First-principles data

| crystal | symmetry | case | theory | mean nearest-neighbour (NN) spacing [angstrom] | slab thickness between the outermost nuclei [angstrom] | minimum nearest-neighbour distance [angstrom] |
|---|---|---|---|---|---|---|
| GaIn₂Mg (110) surface | I4̄m2 | 8.8 Å thin film | r2SCAN | 3.054 | 7.323 | 3.036 |